Computed values

At the a collision-limit estimate on r²SCAN-D4//PBE0-D3(BJ) level, the gas-phase reaction Si(OMe)3(OAc) → Si(OMe)3 + OAc (remark: not checked against measurements) shows a log10 of an upper bound on the high-pressure rate constant in s⁻¹ (200 °C) of -32.8, a log10 of an upper bound on the high-pressure rate constant in s⁻¹ (300 °C) of -23.6 and a log10 of an upper bound on the high-pressure rate constant in s⁻¹ (400 °C) of -17.1.
According to a collision-limit estimate on ωB97M(2)//PBE0-D3(BJ), the gas-phase reaction SnCl3(NHMe) → SnCl3 + NHMe (remark: not checked against measurements) has a log10 of an upper bound on the high-pressure rate constant in s⁻¹ (200 °C) of -12.0, a log10 of an upper bound on the high-pressure rate constant in s⁻¹ (300 °C) of -6.6 and a log10 of an upper bound on the high-pressure rate constant in s⁻¹ (400 °C) of -2.9.
According to a collision-limit estimate on PBE0-D3(BJ), the gas-phase reaction Ca(tfac)2 → Ca(tfac) + tfac (tfac: trifluoroacetylacetonato) (remark: not checked against measurements) has a log10 of an upper bound on the high-pressure rate constant in s⁻¹ (200 °C) of -37.2, a log10 of an upper bound on the high-pressure rate constant in s⁻¹ (300 °C) of -27.1 and a log10 of an upper bound on the high-pressure rate constant in s⁻¹ (400 °C) of -20.0.
According to a collision-limit estimate on PBE0-D3(BJ), the gas-phase reaction Ni(CO)3(py) → Ni(CO)3 + pyridine (py: pyridine) (remark: not checked against measurements) has a log10 of an upper bound on the high-pressure rate constant in s⁻¹ (200 °C) of 9.7, a log10 of an upper bound on the high-pressure rate constant in s⁻¹ (300 °C) of 11.1 and a log10 of an upper bound on the high-pressure rate constant in s⁻¹ (400 °C) of 12.1.
According to a collision-limit estimate on PBE0-D3(BJ), the gas-phase reaction SnHBr3 → SnBr3 + H (remark: not checked against measurements) has a log10 of an upper bound on the high-pressure rate constant in s⁻¹ (200 °C) of -12.4, a log10 of an upper bound on the high-pressure rate constant in s⁻¹ (300 °C) of -7.4 and a log10 of an upper bound on the high-pressure rate constant in s⁻¹ (400 °C) of -3.8.
At the a collision-limit estimate on PBE0-D3(BJ) level, the gas-phase reaction Ru(cod)(CO)3 → Ru(CO)3 + cod (cod: 1,5-cyclooctadiene) (remark: not checked against measurements) shows a log10 of an upper bound on the high-pressure rate constant in s⁻¹ (200 °C) of -6.4, a log10 of an upper bound on the high-pressure rate constant in s⁻¹ (300 °C) of -1.7 and a log10 of an upper bound on the high-pressure rate constant in s⁻¹ (400 °C) of 1.5.
At the a collision-limit estimate on r²SCAN-D4//PBE0-D3(BJ) level, the gas-phase reaction Ga(CH2SiMe3)Cl2 → GaCl2 + CH2SiMe3 (remark: not checked against measurements) shows a log10 of an upper bound on the high-pressure rate constant in s⁻¹ (200 °C) of -13.3, a log10 of an upper bound on the high-pressure rate constant in s⁻¹ (300 °C) of -7.5 and a log10 of an upper bound on the high-pressure rate constant in s⁻¹ (400 °C) of -3.4.
According to a collision-limit estimate on PBE0-D3(BJ), the gas-phase reaction Ti(GeH3)(NMe2)3 → Ti(NMe2)3 + GeH3 (remark: not checked against measurements) has a log10 of an upper bound on the high-pressure rate constant in s⁻¹ (200 °C) of -7.7, a log10 of an upper bound on the high-pressure rate constant in s⁻¹ (300 °C) of -3.1 and a log10 of an upper bound on the high-pressure rate constant in s⁻¹ (400 °C) of 0.1.
At the a collision-limit estimate on ωB97M(2)//PBE0-D3(BJ) level, the gas-phase reaction Rh(acac)(chd) → Rh(acac) + chd (acac: acetylacetonato, chd: 1,3-cyclohexadiene) (remark: not checked against measurements; a ground state's spin is unsure) shows a log10 of an upper bound on the high-pressure rate constant in s⁻¹ (200 °C) of -17.6, a log10 of an upper bound on the high-pressure rate constant in s⁻¹ (300 °C) of -11.0 and a log10 of an upper bound on the high-pressure rate constant in s⁻¹ (400 °C) of -6.4.
At the a collision-limit estimate on PBE0-D3(BJ) level, the gas-phase reaction BiH2(NHtBu) → BiH2 + NHtBu (remark: not checked against measurements) shows a log10 of an upper bound on the high-pressure rate constant in s⁻¹ (200 °C) of -1.4, a log10 of an upper bound on the high-pressure rate constant in s⁻¹ (300 °C) of 2.1 and a log10 of an upper bound on the high-pressure rate constant in s⁻¹ (400 °C) of 4.6.
According to a collision-limit estimate on PBE0-D3(BJ), the gas-phase reaction In(OMe) → In + OMe (remark: not checked against measurements; spin-orbit coupling is treated only roughly) has a log10 of an upper bound on the high-pressure rate constant in s⁻¹ (200 °C) of -19.3, a log10 of an upper bound on the high-pressure rate constant in s⁻¹ (300 °C) of -13.2 and a log10 of an upper bound on the high-pressure rate constant in s⁻¹ (400 °C) of -8.9.
According to a collision-limit estimate on ωB97M(2)//PBE0-D3(BJ), the gas-phase reaction [V(SMe)4]2 → 2 V(SMe)4 (remark: not checked against measurements; a ground state's spin is unsure) has a log10 of an upper bound on the high-pressure rate constant in s⁻¹ (200 °C) of 5.3, a log10 of an upper bound on the high-pressure rate constant in s⁻¹ (300 °C) of 7.8 and a log10 of an upper bound on the high-pressure rate constant in s⁻¹ (400 °C) of 9.4.